{"formula": "monoclinic HfSnTe4 (hafnium tin telluride)", "sg": "P2/m", "xc": "PBE+D3(BJ)", "formation energy from the elements [eV per atom]": -0.43}
{"formula": "monoclinic SnGeS4", "sg": "P2/m", "case": "2D sheet, 1 ML", "xc": "PBE0@PBE", "calculated lowest direct band-gap energy E_dir [eV]": 2.607}
{"formula": "orthorhombic Co2Ni3Si10 (cobalt nickel silicide)", "sg": "Immm", "xc": "AM05", "remark": "doubtful: it includes the strain energy of another functional's geometry", "formation energy from the elements [eV per atom]": -0.56}
{"formula": "hcp Y", "sg": "P63/mmc", "case": "(0001) surface, 13.9 Å film", "xc": "LDA", "density of states within about 0.2 eV of the Fermi energy [states/eV per atom]": 2.145}
{"formula": "rhombohedral Al2CTe", "sg": "R3m", "case": "(11-20) slab, 12.7 Å thick film", "xc": "PBE+D3(BJ)", "valence band maximum below the vacuum level [eV]": 4.45}
{"formula": "orthorhombic NbPS", "sg": "Immm", "case": "(001) slab, 12.0 Å thick film", "xc": "r²SCAN", "density of states within about 0.2 eV of the Fermi energy [states/eV per atom]": 0.291}
{"formula": "VS2", "sg": "P-3m1", "case": "sheet, 2 layers", "xc": "LDA (VWN)", "density of states within about 0.2 eV of the Fermi energy [states/eV per atom]": 0.686}
{"formula": "cubic YSn3 intermetallic", "sg": "Pm-3m", "case": "(111) slab, 8.0 Å thick film", "xc": "LDA", "calculated band gap Eg [eV]": 0.00}
{"formula": "δ′-NbN", "sg": "P6_3/mmc", "case": "(10-10) slab, 10.3 Å thick film", "xc": "PBE", "γ_surf [J m-2]": 2.22}
{"formula": "monoclinic In3GaAl3As7 (indium gallium aluminum arsenide)", "sg": "Cm", "case": "germanium at the arsenic position (site 3 of 7), on 1 of 21 sublattice sites", "xc": "PET-OMat-S (machine-learned potential)", "substitution energy [eV]": 1.12}
{"formula": "monoclinic Ga2Al3Sb5 (gallium aluminum antimonide)", "sg": "Cm", "xc": "r²SCAN", "cell volume per atom [Å³/atom]": 29.3}
{"formula": "1T-NiTe2", "sg": "P-3m1", "case": "(11-20) surface, 9.6 Å film", "xc": "LDA", "remark": "doubtful: it includes the strain energy of another functional's geometry", "γ_surf [J m-2]": 0.83}